Calculated properties

Q: What does r2SCAN-D4/SMD//B3LYP-D4 give for the reaction of the H2PO4⁻ anion with Zr(OH)3–OZr(OH)3 (model compound for ZrO2) that cleaves the Zr–O linkage in water (3 additional explicit water molecules, 1 M etchant, alternative to the lowest pathway found, incoming group binds to the metal first) (remark: this method missed its lab check; the metal has fewer neighbors than in many solids, so may react far more easily than its film; the metal may hold too few waters; ωB97M-V's barriers on metals are below measured ones; forms with a further bridge, which can be much lower, were left out)?
A: The Gibbs energy barrier at 25 °C (largest rise from the reactants or any minimum reached first) is 41.1 kJ/mol.

Q: What does DFT-r2SCAN give for AlAs (F-43m) with S on 6.25% of the As sites (1.4×10²¹ cm⁻³) (periodic array of neutral dopants, at the undoped r2SCAN lattice, no spin-orbit coupling) (remark: the same calculation in HSE06 missed its lab check)?
A: The calculated change in the band gap (undoped host with as many electrons in jellium) is -0.020 eV, the optical effective mass (undoped host with as many electrons in jellium) is 0.438 m_e and the unscreened plasma energy (undoped host with as many electrons in jellium) is 2.07 eV.

Q: What does PBEsol ΔSCF on HSE06 geometries give for an O atom (bonded to 1 P at 1.70 Å and 2 Al at 1.93 to 1.94 Å; bonded to the added P; 0.9 Å into the amorphous Al2O3 from the interface) at P on In's site (charge 0; 0.4 Å into the InP from the interface) in a stack of Al2O3/InP(001) stack (In-terminated substrate) (remark: atoms' shifts narrowly missed their lab check; one small model of the interface; this charge may be bound only by the small cell)?
A: The core-level O 1s binding-energy shift (relative to the same atom without the defect) is 1.27 eV, the initial-state part of the O 1s shift (relative to the same atom without the defect) is 1.37 eV and the final-state (screening) part of the O 1s shift (relative to the same atom without the defect) is -0.10 eV.

Q: What does a mean-field microkinetic model on optB88-vdW//rev-vdW-DF2 (worse than guessing on published processes) give for atomic layer deposition (thermal) of ruthenium on Ru(0001) from Ru(hfac)2(CO)2 and then H2O (doses: 10 Pa for 2 s then 100 Pa for 10 s, with 5 s purges, hfac: hexafluoroacetylacetonate) (remark: this model missed its lab check; the model has no sink for the precursor's carbon, so any that stays limits growth; self-limited growth)?
A: The net Ru growth per cycle (300 °C) is 1.0 atoms/nm² and the net Ru growth per cycle (400 °C) is 0.92 atoms/nm².

Q: What does TASK give for an N dangling bond (backed by two Si) near the interface of SiO2 on Si3N4 (model 2) (2.9 Å into the amorphous Si3N4 from interface 2) (remark: one site in one model; shallow levels aren't counted)?
A: The stable charge with the Fermi level at the VBM of amorphous Si3N4 is 0.00 e and the stable charge with the Fermi level at the CBM of amorphous Si3N4 is -1 e.

Task: estimate the DD-PBE0 on HSE06 geometries result for an O interstitial neighboring substitutional Ge on the Zr site in baddeleyite (ZrO2) (charge +1, spin 1/2, about C1 symmetry, nucleus: Ge with 6 O at 1.84 to 1.97 Å, part of the defect, 2.69 Å from the atom with the most spin) (remark: the isotropic part lacks core polarization).
Answer: isotropic ⁷³Ge hyperfine coupling a 6.47 MHz and axial ⁷³Ge hyperfine coupling b (A∥ = a + 2b) -0.13 MHz

Task: estimate the r2SCAN on HSE06 geometries result for a Cr interstitial defect neighboring substitutional Zn in Si (charge -1, spin 5/2, about C3v symmetry, nucleus: Cr with 1 Zn at 2.48 Å and 9 Si at 2.51 to 2.78 Å, part of the defect and with the most spin).
Answer: net spin on the atom (in its Voronoi cell) 3.648 electrons

Task: estimate the harmonic transition-state theory on rev-vdW-DF2 result for the surface reaction MoO2I2* + H* ⟶ MoO2I* + HI* on the Mo(111) slab (remark: this method missed its lab check on barriers; a bond is so stretched that an adsorbate may be little more than its pieces; no saddle, and the path may rise further).
Answer: log10 of the forward rate constant in s⁻¹ (200 °C, per site at unit coverages) -10.8, log10 of the forward rate constant in s⁻¹ (300 °C, per site at unit coverages) -6.5 and log10 of the forward rate constant in s⁻¹ (400 °C, per site at unit coverages) -3.5

Task: estimate the harmonic transition-state theory on optB88-vdW//rev-vdW-DF2 result for the reaction HF* → F* + H* on Si-terminated IrSi(011) (axes b < a < c) precovered with 10.2 F per nm² (in-plane cell area 1.57 nm²) (remark: the same calculation in rev-vdW-DF2 missed its lab check on clean surfaces' barriers; the layer has a lower arrangement that the search missed; the surface itself rearranges; counts from the reactant's rearranged layer; the search may have missed a lower arrangement of the layer; may include a further rebuilding of the surface).
Answer: log10 of the reaction probability per collision from the gas (300 °C, if the layer doesn't block it) -6.7

Q: What does r2SCAN+rVV10 give for a free-standing (0001) film of 4 cation layers cut from hexagonal (P-3m1) La2O3 (indexed on a 3.9 × 3.9 × 6.1 Å cell, 2×2 cell, with 1 × (3 O replaced by 2 N) on each face per 53 Å² cell) (remark: not checked against measurements)?
A: The effective coordination number in cation layer 1 (counted from the surface, mean of both faces) is 4.4 and the effective coordination number in cation layer 2 (counted from the surface, mean of both faces) is 5.5.

Task: estimate the r2SCAN on HSE06 geometries result for P on the In site in InP (charge +1, spin 1/2, about C3v symmetry, nucleus: P with 1 P at 2.28 Å and 3 In at 2.62 to 2.66 Å, 3.98 Å from the atom with the most spin, mean of 3 alike) (remark: its structure isn't quite that of the measured centre; the isotropic part lacks core polarization).
Answer: isotropic ³¹P hyperfine coupling a 101 MHz and axial ³¹P hyperfine coupling b (A∥ = a + 2b) 19.7 MHz

Task: estimate the HSE06 on r2SCAN geometries result for an O atom (bonded to 3 Ga; 3.93 Å from the defect) at interstitial H (charge -1; as H on metal; nearest metals Ga at 1.5 Å, Ga at 2.5 Å, Ga at 2.8 Å, Ga at 2.9 Å and Ga at 2.9 Å) in amorphous Ga-Zn mixed oxide with a molar Ga-to-Zn ratio of 5:1 (remark: such values missed their lab check; a learned potential made the glass; usually not the lowest form at this charge; includes a lasting rearrangement of the glass).
Answer: quadrupole coupling C_Q of ¹⁷O 5.51 MHz

Q: What does DFT-HSE06 give for interstitial O near the interface of HfO2 on GaN(0001) (0.5 Å into the GaN from interface 1, the Ga face, (0001), of GaN against HfO2, bonded to 4 Ga at charge +1, bonded to 1 Ga + 1 Hf + 1 N at charge 0) (remark: one site in one model)?
A: The net spin moment (charge state 0) is 0.00 μB, the length of the O atom's shortest bond, to N (charge state 0) is 1.449 Å and the intrinsic atomic orbital (IAO) charge of the O atom (charge state 0) is -0.49 e.

Task: estimate the DFT-HSE06 result for substitutional Os on the In site in bixbyite In2O3 (charge +1, spin 1, on the In site with 6 O at a mean 2.18 Å, about Ci symmetry, nucleus: In with 6 O at 2.12 to 2.29 Å, 3.36 Å from the atom with the most spin, mean of 2 alike) (remark: the isotropic part lacks core polarization).
Answer: isotropic ¹¹⁵In hyperfine coupling a 108 MHz and axial ¹¹⁵In hyperfine coupling b (A∥ = a + 2b) 3.36 MHz

Task: estimate the DFT-r2SCAN result for an H atom (neighbours Ga at 1.63 Å (which has 3 O), Zn at 1.89 Å (3 O); nearest O at 2.64 and 2.74 Å) at an O vacancy holding one H (charge +1; as H on metal; the missing O was bonded to 1 In, 1 Ga and 2 Zn; nearest metals Ga at 1.8 Å, Zn at 2.2 Å, In at 2.5 Å, Zn at 2.9 Å and Ga at 3.2 Å) in amorphous In-Ga-Zn-O (In:Ga:Zn = 1:1:2) (remark: such values missed their lab check, which had only other elements; a learned potential made the glass).
Answer: quadrupole coupling C_Q of ²H 0.068 MHz and field-gradient asymmetry η 0.29

Task: estimate the DD-r2SCAN result for a C interstitial neighboring substitutional Si in diamond (C) (most stable configuration of each charge state).
Answer: relaxation volume (charge -2, Fermi level at the valence band top) 19.2 Å³, relaxation volume (charge -2, Fermi level at the conduction band bottom) 17.5 Å³, slope of the formation energy with tensile biaxial strain in the (001) plane (charge -2, Fermi level at the valence band top, minimum over orientations) -1261 meV/%, slope of the formation energy with tensile biaxial strain in the (001) plane (charge -2, Fermi level at the valence band top, maximum over orientations) -495 meV/%, slope of the formation energy with tensile strain under uniaxial stress along [110] (charge -2, Fermi level at the valence band top, minimum over orientations) -703 meV/% and slope of the formation energy with tensile strain under uniaxial stress along [110] (charge -2, Fermi level at the valence band top, maximum over orientations) -196 meV/%

Q: What does rev-vdW-DF2//r2SCAN+rVV10 give for the reaction Hf(CH3)4* → Hf vacancy + Hf(CH3)4(g) at a top Hf atom (originally bonded to 6 F) on HfF4 surface with (-111) orientation (surface area of 1.78 nm² per cell) (remark: not checked against measurements)?
A: The desorption energy of the etch product is 1.15 eV.

Task: estimate the PBE0-D3(BJ)//ωB97X-D3(BJ) result for the gas-phase reaction Si(CH3)2(N(CH3)2)2 + Si(NH2)(OSiH3)3 → Si(CH3)2(NH2)(N(CH3)2) + Si(OSiH3)3(N(CH3)2) (second reactant: a molecular model of an amino group on oxide; surface modeled: silicon oxynitride) (remark: not checked against measurements).
Answer: reaction enthalpy at 298 K -0.3 kJ/mol

Q: What does ωB97M-V//ωB97X-D3(BJ) give for the gas-phase dissociation Zr(OMe)4(SMe2) → Zr(OMe)4 + Me2S (remark: not checked against measurements)?
A: The bond dissociation energy at 0 K is 0.38 eV.

Task: estimate the RPBE//rev-vdW-DF2 result for the reaction Mo(NH)(PF3)4* → Mo(PF3)4* + NH* on Mo/N-terminated β-Mo2N(001) (remark: this method puts whole depositions too far uphill; a bond is so stretched that an adsorbate may be little more than its pieces).
Answer: reaction energy (each species adsorbed separately) -0.66 eV

Q: What does RPBE ΔSCF on r2SCAN+rVV10 geometries give for a surface Ti atom (bonded to 8 Si, and to O and C of the adsorbate; level with the adsorbate-free surface's top heavy atom) beside reacted W(CO)6 (split into C6O5W (on Si and Ti) and O (on Si and Ti)) on bare C54-TiSi2(001) (coverage 0.64 per nm²) (remark: its lab check passed, but had no case like this; the thin slab distorts; the surface is metastable, as it has a lower form; its calibration, in a metal, may not carry over; other products may be lower)?
A: The core-level Ti 2p3/2 binding energy (from the Fermi level, calibrated to one measured line) is 454.03 eV.

Q: What does binary-encounter-Bethe (BEB) theory on G0W0 levels//ωB97X-D3(BJ) give for gaseous AlMe3(SMe2) (name: (dimethyl sulfide)trimethylaluminium) (remark: not checked against measurements)?
A: The electron energy at the peak of the ionization cross section is 66 eV.

Task: estimate the DFT-r2SCAN result for an O atom (bonded to 3 In and 1 Ga; 3.68 Å from the defect) at interstitial H (charge +1; as a hydroxyl; nearest metals In at 2.5 Å, In at 2.7 Å, In at 2.9 Å, In at 3.2 Å and In at 3.3 Å) in amorphous In-Ga oxide (In:Ga = 3:1) (remark: not checked against measurements; a learned potential made the glass; without the cell's charged background, about 0.2 eV higher per unit of positive charge; with the core hole its sign may differ).
Answer: initial-state O 1s binding-energy shift (relative to its element's mean in the defect-free film) 0.16 eV and initial-state O 1s binding-energy shift (relative to the same atom without the defect) 0.14 eV

Q: What does r2SCAN with semicore states give for a Ga atom (bonded to 4 O at 1.81 to 1.92 Å) in amorphous In-Ga mixed oxide with a molar In-to-Ga ratio of 1:5 (defect-free, melt-quenched sample 8) (remark: such values missed their lab check; a learned potential made the glass)?
A: The quadrupole coupling C_Q of ⁷¹Ga is 22.4 MHz.

Task: estimate the PBEsol + non-self-consistent spin-orbit coupling on rescaled r2SCAN geometries result for a free-standing 1.78 nm thick (0001) film of Re (space group P63/mmc) (8 atomic layers).
Answer: density of states at the Fermi level 0.600 states/(eV atom)

Task: estimate the r2SCAN+rVV10 result for a Mo atom (in F6Mo; bonded to 6 F, and to O of the surface) of reacted MoF6 (turned into F6MoO (with O from the slab, on Ga)) on GaN(0001) surface with 3/4 of the topmost Ga atoms terminated by OH and the remaining 1/4 by H2O (areal coverage of 0.95 per square nanometer) (remark: the slab has an unscreened polarization field; the surface is metastable, as it has a lower form; other products may be lower).
Answer: shortest bond length Mo-F 1.84 Å, longest bond length Mo-F 2.16 Å, bond length Mo-O (to the surface) 1.67 Å and height above the adsorbate-free surface's top heavy atom 1.7 Å

Task: estimate the PBEsol on rescaled r2SCAN geometries result for one chlorine atom captured by a single vacancy in Nb (space group Im-3m, no. 229) (Cl coordinated by 5 Nb, vacancy formation energy included, Cl referenced to gas-phase Cl2) (remark: not checked against measurements).
Answer: solution energy (without zero-point energy) 0.89 eV and solution energy (with zero-point energy from r2SCAN) 0.91 eV

Q: What does r2SCAN with half a core hole give for an O atom (neighbours Ga at 1.87 Å (which has 5 O), Ga at 1.92 Å (5 O), In at 2.10 Å (5 O)) in amorphous In-Ga-Zn-O (In:Ga:Zn = 1:4:1) (sample 8, generated by quenching, no defect introduced, smeared by 1 eV, energy axis anchored to the peak position measured for ZnO) (remark: not checked against measurements; a learned potential made the glass)?
A: The peak cross-section of the O K-edge absorption (1st of 2 peaks) is 1.04 Mb and the peak cross-section of the O K-edge absorption (2nd of 2 peaks) is 1.26 Mb.

Task: estimate the HISS + transition-state theory with r2SCAN prefactors result for vacant O site in amorphous In–Ga–Zn oxide (In:Ga:Zn = 5:1:3) (realization no. 4 of the 168-atom cell) (remark: a learned potential made the glass; not checked against measurements; corrected for the glass's own relaxation).
Answer: log10 of the defect's diffusivity in cm²/s (charge +2, at 100 °C) -25.3, log10 of the defect's diffusivity in cm²/s (charge +2, at 200 °C) -20.3 and log10 of the defect's diffusivity in cm²/s (charge +2, at 300 °C) -17.0

Task: estimate the HISS + transition-state theory with a kT/h prefactor result for an O vacancy near the interface in HfO2/SiO2/Si(110) (0.5 Å into the amorphous SiO2 from interface 1, the upper (110) face of Si against SiO2, total charge +1, reaction: among the atoms of Si-H-Si, a step that breaks Si-H and forms Si-Si and O-H) (remark: one path at one site in one model; a more direct path may be much lower; more than one step, with one saddle converged; not checked against measurements).
Answer: log10 of the zero-point-corrected forward rate per second (at 125 °C) -6.8 and log10 of the zero-point-corrected forward rate per second (at 400 °C) 1.5

Q: What does LAK on r2SCAN geometries give for an O atom (bonded to 3 Ga; 4.00 Å from the defect) (the lower in coupling of 2 such) at interstitial H (charge -1; as a hydroxyl; nearest metals Ga at 2.4 Å, Ga at 2.6 Å, Ga at 3.0 Å, Ga at 3.4 Å and Ga at 3.4 Å) in am-Ga2O3 (remark: such values missed their lab check; a learned potential made the glass; metals trap two of the electrons; includes a lasting rearrangement of the glass)?
A: The quadrupole coupling C_Q of ¹⁷O is 5.78 MHz.

Q: What does PBE0-D3(BJ)/SMD//B3LYP-D4 give for the wet-etch step in which OH⁻, with N(CH3)4⁺ present, breaks the Si-Si bond of SiHF-Si on an edge of a ten-atom silicon cluster terminated by H (cluster model of the (100) Si face), in aqueous solution (explicit solvation by 3 extra waters, 1 molar etchant in preassociated form, associative channel) (remark: this method missed its lab check; no saddle was found, so a constrained structure stands in for it)?
A: The Gibbs energy of the first transition state relative to the separated reactants (Si-O forms and H transfer, 25 °C) is 30.1 kJ/mol and the Gibbs energy of the second transition state relative to the separated reactants (Si-Si breaks, 25 °C) is -12.1 kJ/mol.